Calculated properties

compound	symmetry	functional	result
DyNi4Au	F-43m	r²SCAN	ΔEf -0.38 eV/atom
NiRb2O2	I4/mmm	r2SCAN+U shifted to the HSE06 gap	index of refraction at 589 nm for light polarized perpendicular to the c-axis 1.64; refractive index n in the crystallographic c direction at λ = 589 nm 1.95
Sr2CaBiO6	C2/m	r²SCAN	Bader volume averaged over Sr sites 17.6 Å³; Bader volume averaged over Ca sites 11.3 Å³; Bader volume averaged over Bi sites 12.2 Å³; Bader volume averaged over O sites 15.7 Å³
Ir5RuV4	P4/mmm	r²SCAN	D(EF) 0.99 per eV per atom
KBaPO4 (potassium barium phosphate)	Pnma	r²SCAN	C44 29.0 GPa; C55 35.7 GPa; C66 35.2 GPa
HfTi2Mn9	C2/m	r²SCAN	Hf 5d contribution to N(EF) in states per eV per Hf atom 0.50; Ti 3d contribution to N(EF) in states per eV per Ti atom 0.69; Mn 3d contribution to N(EF) in states per eV per Mn atom 0.44
PdTiSb	P-62m	r²SCAN	Bader volume averaged over Ti sites 12.3 Å³; Bader volume averaged over Pd sites 19.2 Å³; Bader volume averaged over Sb sites 23.8 Å³
AlGaCoO4	P41	r2SCAN+U	Bader volume averaged over Co sites 8.6 Å³; Bader volume averaged over Ga sites 8.7 Å³; Bader volume averaged over Al sites 3.2 Å³; Bader volume averaged over O sites 12.0 Å³
RuVTa	I4mm	r²SCAN	normalized volume derivative of the magnetic moment, (V/M)(dM/dV) 7.36; bulk modulus (K) 240 GPa
LiCu2O2	Pnma	r2SCAN shifted to the HSE06 gap	RI at 589 nm (along a) 2.67; n (E ∥ b, λ = 589 nm) 2.68; refractive index n in the crystallographic c direction at λ = 589 nm 2.29
BaBiO5N	Cm	r²SCAN	zz component of the Ba electric-field-gradient tensor in its principal axis system 4.11 ×10²¹ V/m²; asymmetry parameter η of the Ba EFG tensor 0.95; abs(CQ) for Ba 23.5 MHz; frequency of the uppermost Ba NQR line 13.4 MHz; zz component of the Bi electric-field-gradient tensor in its principal axis system -40.0 ×10²¹ V/m²; asymmetry parameter η of the Bi EFG tensor 0.40
Pd2Cr2C	R-3m	r²SCAN	Bader volume averaged over Cr sites 9.2 Å³; Bader volume averaged over Pd sites 16.7 Å³; Bader volume averaged over C sites 9.5 Å³